Calculated properties

| Formula | Space group | Case | Functional | Remark | Result |
|---|---|---|---|---|---|
| SrSiSO6 | P312 | - | AFQMC | - | cohesive energy 5.090 eV/atom |
| LiLuPdSn | F-43m | same cell size and shape as LiLuNiSn | HSE06 | - | mean distance to the nearest neighbour 2.788 Å; mean distance from the Pd site to its 8 nearest neighbours 2.788 Å |
| AlBN2 | P-4m2 | at 2.5 GPa | PET-OMat-S (machine-learned potential) | - | mean lattice thermal conductivity at 300 K 122.9 W/(m K); lattice thermal conductivity across the c axis at 300 K 140.0 W/(m K); lattice thermal conductivity along the c axis at 300 K 88.65 W/(m K); mean lattice thermal conductivity at 300 K with a single isotope of each element 126.3 W/(m K) |
| RbHgBiF6 | P312 | - | PET-MAD-S 1.6 (machine-learned potential) | - | elastic constant C44 8.83 GPa; Poisson's ratio (Hill average) 0.375; longitudinal speed of sound in a polycrystal 2.467 km/s; transverse speed of sound in a polycrystal 1.104 km/s; elastic Debye temperature 133.8 K |
| FeRh2Pb | I4/mmm | - | GAM | - | density of states within about 0.4 eV of the Fermi level 0.844 states/eV per atom; spin polarisation near the Fermi level -63.88 %; largest spin moment on one atom 3.284 μB |
| BaMnSn | P4/nmm | - | TASK | - | magnetic moment 0.00 μB/atom |
| InAlO3 | R-3 | - | PBEsol | without LO-TO splitting | highest zone-center phonon 666 cm-1 |
| Cs4InF5 | I4 | - | HSE06 | - | calculated band gap 4.54 eV |
| RbNaS | F-43m | - | LDA | - | lowest optical phonon at the zone centre (negative if imaginary) 116.2 cm⁻¹ |
| Ba2CN2BrI | Cm | - | SOGGA | - | volume 27.2 Å³/atom |
| Cs2PoI6 | I4/m | - | r2SCAN | without LO-TO splitting | highest zone-center phonon 137 cm-1 |
| KBaBiI6 | P312 | - | PBEsol | doubtful | hole mass (harmonic mean over directions) 1.739 m_e |
| SrAlO3 | Pm-3m | sheared by +3% between the [110] and [001] axes | WC | - | lowest optical phonon at the zone centre (negative if imaginary) 198.7 cm⁻¹ |
| InAl2N3 | I-4m2 | +1% isotropic strain within the (001) plane | HSE06 | - | calculated smallest direct gap 2.925 eV |
| VTi2Se6 | R-3 | - | HSE06+D3(BJ) | - | density of states within about 0.2 eV of the Fermi level 0.217 states/eV per atom; spin polarisation near the Fermi level 48.44 %; largest spin moment on one atom 1.625 μB |
| BaSiSe3 | C2/m | - | r2SCAN | - | density 4.578 g/cm³; mean distance to the nearest neighbour 2.469 Å; lattice constant a 11.45 Å; lattice constant b 9.452 Å; lattice constant c 5.402 Å; β of the conventional cell 93.33 ° |
| Cs3K2AgSb2 | R-3m | -4.5% biaxial strain in the (0001) plane | HSE06 | - | lowest optical phonon at the zone centre (negative if imaginary) 41.82 cm⁻¹ |
| Hf3Ge3N8 | R-3m | - | HSE06 | - | calculated smallest direct gap 2.747 eV |
| BaZrN2 | I-42d | - | GLLB-SC | - | hole mass (harmonic mean over directions) 1.035 m_e |
| LaLiBi2 | P4/nmm | - | r²SCAN+SOC | - | volume 28.7 Å³/atom |
| ordered Cd0.5Zn0.5Se0.5Te0.5 | R3m | -0.8% isotropic strain within the (10-10) plane | HSE06 | - | calculated band gap 1.62 eV |
| NbTa2W3 | Cmm2 | - | r2SCAN | - | volume 16.9 Å³/atom |
| WAs2 (tungsten diarsenide) | C2/m | +1% isotropic strain within the (001) plane | MS-B86bl | - | volume 17.0 Å³/atom |
| MgPtPd2 | P4/mmm | - | LDA | - | elastic constant C13 166.8 GPa; elastic constant C33 243.2 GPa; elastic constant C44 97.65 GPa; Poisson's ratio (Hill average) 0.345; longitudinal speed of sound in a polycrystal 4.717 km/s; transverse speed of sound in a polycrystal 2.297 km/s |
| TaTiC | P31m | - | SevenNet-0 (machine-learned potential) | - | shear modulus (Hill average) 68.83 GPa; Young's modulus (Hill average) 187.2 GPa; elastic constant C11 317.1 GPa; elastic constant C12 186.5 GPa; elastic constant C13 176.4 GPa; elastic constant C33 298.9 GPa |
| ordered YAs0.2Sb0.8 | I4/mmm | - | r2SCAN | doubtful: it includes the strain energy of another functional's geometry | formation energy -1.46 eV/atom |
| SrPbAlNbO6 | F-43m | - | PBEsol | - | volume 11.8 Å³/atom |
| La2Rh3Ni | R-3m | - | PBEsol | - | volume 17.5 Å³/atom |
| ScHfTi2O4 | P2/m | - | HSE06 | doubtful: it includes the strain energy of another functional's geometry | formation energy -2.36 eV/atom |
| Sc3Zr | Pmm2 | - | PET-OMAD-S (machine-learned potential) | - | bulk modulus 58 GPa |
| Ti2Ta4N3 | Cm | - | r2SCAN | - | density of states within about 0.2 eV of the Fermi level 0.304 states/eV per atom |
| Co2AlSi2 | P-3m1 | - | HSE06 | - | volume 11.9 Å³/atom |